First-principles data

NaGa2H7 in P21; DFT (r2SCAN); density: 1.95 g/cm³; energy above competing phases: 50 meV/atom; cohesive energy: 2.36 eV/atom
MnFeAlO4 in Imma; r2SCAN+U; density: 4.65 g/cm³; energy above competing phases: 69 meV/atom
SrPt2 in P6/mmm; DFT (PBE); density: 10.94 g/cm³; energy above competing phases: 90 meV/atom; cohesive energy: 4.99 eV/atom; states at Fermi level: 0.28 per eV per atom; vs experiment: SrPt2 (Cu2Mg type (C15), Fd-3m): density 13.65 g/cm³
Ac2MnVO6 in R-3; r2SCAN+rVV10; density: 8.56 g/cm³; cohesive energy: 6.51 eV/atom
orthorhombic CaZrO3; DFT (r2SCAN); density: 4.62 g/cm³; energy above competing phases: -20 meV/atom; cohesive energy: 6.85 eV/atom; vs experiment: density 4.621 g/cm³ (perovskite type, X-ray cell volume)
Ca3LaSb3 in R3c; DFT (PBEsol); density: 4.91 g/cm³
SrCuO2 in P42/mmc; r2SCAN+rVV10; density: 5.67 g/cm³; energy above competing phases: 26 meV/atom; cohesive energy: 4.91 eV/atom; vs experiment: SrCuO2 (Cmcm): density 5.32 g/cm³ (single crystal, X-ray density)
MnS2 in Pnnm; r2SCAN+rVV10; density: 3.56 g/cm³; energy above competing phases: 91 meV/atom; cohesive energy: 3.91 eV/atom; vs experiment: MnS2 (Pa-3): density 3.463 g/cm³ (specific gravity relative to water)
CaMnO3 in Pnma; r2SCAN+U; density: 4.61 g/cm³
EuB2O2S2 in C2/c; DFT (r2SCAN); density: 3.74 g/cm³; energy above competing phases: 62 meV/atom; cohesive energy: 5.72 eV/atom
Cs2AgPS4 in P21/m; r2SCAN+rVV10; density: 3.65 g/cm³; cohesive energy: 3.49 eV/atom
AgInCr2Te4 in I-42m; r2SCAN+rVV10; density: 5.50 g/cm³; energy above competing phases: 178 meV/atom; cohesive energy: 3.13 eV/atom; states at Fermi level: 0.38 per eV per atom
La2TeO6 in P-3m1; DFT (PBE); density: 7.16 g/cm³; energy above competing phases: 130 meV/atom; cohesive energy: 5.66 eV/atom
LaCu5Ge3 in Cmcm; DFT (r2SCAN); density: 7.74 g/cm³; energy above competing phases: 45 meV/atom; cohesive energy: 4.18 eV/atom; states at Fermi level: 0.39 per eV per atom
cubic perovskite RbPbF3 in Pm-3m; DFT (r2SCAN); density: 5.25 g/cm³; energy above competing phases: 66 meV/atom; cohesive energy: 3.86 eV/atom
K2Pb2O3 in I213; DFT (r2SCAN); density: 5.96 g/cm³; energy above competing phases: -55 meV/atom; cohesive energy: 3.69 eV/atom; vs experiment: density 5.98 g/cm³ (cubic)